## an isolated pair of neutral Br and Cs atoms, lowest electronic state found, relative to the separate atoms
scalar-relativistic r2SCAN results
remark: not checked against measurements
pair interaction energy at an interatomic distance of 1.3 Å: 81.70 eV
pair interaction energy at an interatomic distance of 1.4 Å: 57.26 eV
pair interaction energy at an interatomic distance of 1.5 Å: 40.16 eV
pair interaction energy at an interatomic distance of 1.6 Å: 28.17 eV
pair interaction energy at an interatomic distance of 1.8 Å: 13.24 eV
pair interaction energy at an interatomic distance of 2 Å: 4.947 eV

## a rearranged form of amorphous Si3N4 with NH2 and NH, 1.16 nm² cell
HSE06//r2SCAN+rVV10 results
remark: one patch of a glass that a learned potential made
highest occupied state of the slab's upper half relative to the vacuum level: -5.70 eV
lowest unoccupied state in the upper half of the slab, referenced to the vacuum level: -0.82 eV

## Al–Ge co-doped polar o-phase ZrO2 (Pca2_1) with Al on 6.25% and Ge on 3.12% of cation sites, compensated by vacancies on 1.56% of O sites, unstressed, disorder represented by a single Zr29Al2GeO63 quasirandom cell
GGA-PBEsol results
remark: the polar phase is strongly distorted
average low-frequency dielectric constant at constant strain: 33.4
low-frequency dielectric constant along [100], the long axis, at constant strain: 21.5
clamped static relative permittivity along b: 30.9
static relative permittivity εr along the polar c-axis at constant strain: 47.7

## clean RuAl(110), surface Ru atom (bonded to 6 Al and 4 Ru, and to 2 Cl of the adsorbate; 0.1 Å above the adsorbate-free surface's top heavy atom) beside reacted PCl3 (split into P (on Al and Ru) and 3 × Cl (on Al and Ru)), coverage = 1.00/nm2
r2SCAN ΔSCF on r2SCAN+rVV10 geometries results
remark: its lab check passed, but had no case like this; its calibration, in a metal, may not carry over; other products may be lower
Ru 3d5/2 binding energy (referenced to the Fermi level, calibrated to one measured line): 278.75 eV

## electron-impact dissociative attachment of CS2 gas forming CS and S⁻
B2GP-PLYP-D3(BJ)//ωB97X-D3(BJ) results
remark: not checked against measurements
thermodynamic energy threshold E_thr at 0 K: 2.68 eV

## AlMe2Cl adsorbed on a free monolayer of MoSe2, adsorbed as the whole molecule, 0.66 per square nanometre
HSE06-D3//r2SCAN+rVV10 results
remark: not checked against measurements; counts from the monomer, though the vapour can be largely dimers
E_ads (negative for stable adsorption): -0.88 eV

## gas-phase dissociation InMe(OSiMe3) → In(OSiMe3) + CH3
r2SCAN-D4//ωB97X-D3(BJ) results
remark: not checked against measurements
bond cleavage energy at 0 K: 0.54 eV

## AlHCl(ads) → AlH(ads) + Cl(ads) on Al-terminated γ-TiAl(110)
r2SCAN+rVV10//rev-vdW-DF2 results
remark: this method puts whole depositions too far uphill; the slab's lower magnetic state isn't used
reaction energy relative to isolated adsorbed species, without coadsorbate interactions: 0.25 eV

## MnP-type PdSi
RPBE//rev-vdW-DF2 results
remark: counts from a falsely ferromagnetic state of an element
ΔHf: -0.51 eV/atom
experiment: formation enthalpy -0.3 eV/atom

## amorphous SiO2 with 4.1 OH per nm², carrying the product of O-H* + Mo(C6H6)2 → O-Mo(C6H6)(C6H6·H)*, reaction Mo(C6H6)(C6H6·H)* + H2 → MoH(C6H6)* + C6H6·H2, A = 1.45 nm², P = 10 Pa
transition-state theory on ωB97M-V//r2SCAN+rVV10 results
remark: not checked against measurements; a lower path may exist; one patch of a glass that a learned potential made; the precursor's own reaction is doubtful; the saddle covers only part of the step; the slab has a lower form
log10 of the rate constant from the adsorbed state in s⁻¹ at 250 °C: 1.6

## polar orthorhombic (Pca21) Hf0.5Zr0.5O2 with Y on 12.5% of the cation sites and compensating vacancies on 3.12% of the O sites, Hf14Zr14Y4O62 SQS (one configuration), (111) film, in-plane strain +2% biaxial, single domain, long axis labelled 1, polarization axis labelled 3 with its sense taken from the fluorite parent
GGA-PBEsol results
remark: not checked against measurements; the polar phase is strongly distorted
33 component of the piezoelectric stress tensor e: -0.32 C/m2
31 component of the piezoelectric stress tensor e: -0.95 C/m2
32 component of the piezoelectric stress tensor e: -1.37 C/m2
15 component of the piezoelectric stress tensor e: 0.10 C/m2
24 component of the piezoelectric stress tensor e: 0.95 C/m2

## amorphous multicomponent oxide with In, Ga and Zn cations in a mole ratio of 2:2:1, Ga atom (bonded to 4 O at 1.79 to 1.92 Å), defect-free quenched configuration #2
LAK on r2SCAN geometries results
remark: such values missed their lab check; a learned potential made the glass
C_Q(⁷¹Ga): -22.3 MHz

## aqueous ligand substitution [ZrF5(H2O)]⁻ + F⁻ → [ZrF6]²⁻ + H2O
DLPNO-CCSD(T)/CBS//B3LYP-D4 plus ωB97M-V/SMD solvation with no outer waters results
remark: the same calculation in ωB97M-V/SMD missed its lab check; the method's mean absolute error on like measurements is 9.5 log units
log₁₀ K_bind (25 °C): 17.2

## model native oxide of W: a-WO3, 4.1 OH nm⁻², tetrakis(dimethylamido)hafnium adsorbed on a full inhibitor layer of trimethoxy(propyl)silane (bound by Si(nPr)(OMe)3 + H* → SiC5H13O2* + CH4O; 2.0 per nm²), 1.46 nm² surface unit cell
rev-vdW-DF2//r2SCAN+rVV10 results
remark: not checked against measurements; its electronic state is in doubt; may be too low, as electrons probably enter the slab's coarsely sampled conduction band; one patch of a glass that a learned potential made; the adsorbed precursor has a lower state, perhaps behind a barrier
ΔE_ads for the molecularly adsorbed state (negative = stable): -0.40 eV

## SiCl2 adsorbed on Ru(0001) precovered with 1 ML H in fcc hollows, adsorbed as the whole molecule, 0.99 per square nanometre
r2SCAN+rVV10 results
remark: not checked against measurements; a lower site may have been missed; a bond of the surface opens
E_ads (negative for stable adsorption): -2.46 eV

## 6-atom Ag cluster on the bare TaC(100) surface, lowest-energy 3D or upright configuration
r2SCAN+rVV10 results
min. d(Ag–Ag), intracluster: 2.71 Å
nearest-neighbor distance to a surface C atom: 2.24 Å
Σq_Bader over the cluster atoms: -0.42 e
μ_spin(cluster), Hirshfeld: 0.0 μB
adhesion energy relative to the free cluster frozen in its supported geometry (positive = bound): 5.89 eV

## fluorosilicate glass (SiOF) with 7% F (modelled as Si36F8O68), one NH3 molecule, at one cell's bottleneck, in a ring of 8 Si and 8 O atoms, centred 1.71 Å from the nearest atom of the undisturbed glass, closest contact H to O 2.15 Å, at the transition state
r2SCAN+rVV10 results
remark: the glass is a bond-switching model; a lower path may be missing
largest harmonic wavenumber of the guest species with the host immobilized: 3640 cm-1
ω_harm of the guest (2nd highest mode, fixed host): 3590 cm-1
3rd highest harmonic normal-mode frequency of the gas species with the glass network fixed: 3450 cm-1
guest harm. vib. freq. (4th highest, glass fixed): 1660 cm-1
guest harm. vib. freq. (5th highest, glass fixed): 1650 cm-1
guest harm. vib. freq. (6th highest, glass fixed): 1100 cm-1

## carbon dangling bond (C on a top-layer Si site, with three C neighbors) near the interface between SiO2 and the polar faces of 4H-SiC (model 4), 0.9 Å into the 4H-SiC from interface 1, the Si face, (0001), of 4H-SiC against SiO2, total charge 0, reaction: C-H + H2O → C-OH + H2
HISS results
remark: one path at one site in one model; not checked against measurements
energy of the initial state with respect to a lone neutral passivated site and a free H2O molecule: 0.21 eV
ETS − [E(neutral passivated site) + E(H2O, gas)]: 5.37 eV

## aqueous half-reaction [Au(OH)2(H2O)2]⁺ + 2 H⁺ + 2 e⁻ ⇌ [Au(H2O)2]⁺ + 2 H2O
r2SCAN-D4/SMD//B3LYP-D4 with no outer waters results
remark: the same calculation in ωB97M-V/SMD missed its lab check; the method's mean absolute error on like measurements is 0.26 V
standard electrode potential vs SHE: 1.13 V

## MgO (rock salt), (111) film at 0% biaxial strain, space group Fm-3m, pseudocubic axes a ≤ b ≤ c, single domain at 0 K and fixed strain
r2SCAN+rVV10 with its own Born charges and ε∞ results
remark: not checked against measurements; r2SCAN+rVV10 misses the rise in permittivity seen in real (Be,Mg)O films
static dielectric tensor component εaa: 9.20
static relative permittivity along the b axis: 9.20
static εr along c: 9.20

## gas-phase protolysis IrCp(CO)2 + N2H4 → Ir(NH2NH)(CO)2 + CpH
ωB97M-V//ωB97X-D3(BJ) results
Eckart κ(T) for the highest transition state at T = 100 °C: 1.1
Eckart κ(T) for the highest transition state at T = 200 °C: 1
Eckart κ(T) for the highest transition state at T = 300 °C: 1
Eckart κ(T) for the highest transition state at T = 400 °C: 1

## gaseous PtBr(CO)⁺, singlet, cation of: bromo(carbonyl)platinum
ωB97X-D3(BJ) results
vibrational zero-point energy: 0.251 eV

## initially bare Al(110), after adsorbing 13.3 N per nm², reaction 1/2 N2(g) → N(surface), 0.90 nm² cell
r2SCAN+rVV10 results
remark: this method missed its lab check; a rebuilt layer, which a real surface needn't reach
mean energy change of the reaction on going from zero to this coverage: -2.35 eV
mean ΔE_rxn from 8.9 nm⁻² up to this coverage: -3.03 eV

## reduced-density amorphous InGaZnO4 (ρ = 5.24 g cm⁻³), O atom (of a hydroxyl; neighbours Ga at 1.89 Å (which has 4 O), Zn at 2.02 Å (4 O); H at 0.973 Å; 0.97 Å from the defect) at interstitial H (charge +1; as a hydroxyl; nearest metals Ga at 2.4 Å, Zn at 2.5 Å, Ga at 2.7 Å, Ga at 3.4 Å and Zn at 3.5 Å)
r²SCAN results
remark: such values missed their lab check; a learned potential made the glass
oxygen-17 quadrupolar coupling C_Q: -6.72 MHz
electric-field-gradient (EFG) asymmetry η: 0.69